{"compound": "rhombohedral ordered Mg0.25Hg0.75S0.5Se0.5", "space_group": "R3m", "system": "biaxially strained by +2% in the (0001) plane", "method": "MS-B86bl", "calculated E_gap [eV]": 0.0}
{"compound": "VGa", "space_group": "Cmcm", "method": "PBEsol+DMFT", "calculated E_gap [eV]": 0.0, "experiment": "VGa (phase not stated): band gap = 0 eV (a metal, no gap)"}
{"compound": "HfTiPd6", "space_group": "P4/mmm", "method": "hybrid DFT (HSE06)", "calculated E_gap [eV]": 0.0}
{"compound": "orthorhombic TaMnIr2 intermetallic", "space_group": "Pmmm", "system": "under 6 GPa pressure", "method": "PBEsol+DMFT", "remark": "not the ground state", "calculated E_gap [eV]": 0.0}
{"compound": "tetragonal V2Sn intermetallic", "space_group": "I4/mmm", "method": "DFT (PBEsol)", "calculated E_gap [eV]": 0.0}
{"compound": "monoclinic tungsten trisulfide", "space_group": "P21/c", "method": "DFT (PBEsol)", "calculated E_gap [eV]": 0.9}
{"compound": "trigonal NbCr3Al2C2 (niobium chromium aluminum carbide)", "space_group": "P3m1", "method": "hybrid DFT (HSE06)", "calculated E_gap [eV]": 0.0}
{"compound": "monoclinic La5Nb2O12 (lanthanum niobium oxide)", "space_group": "C2/m", "method": "hybrid DFT (HSE06)", "calculated E_gap [eV]": 0.0}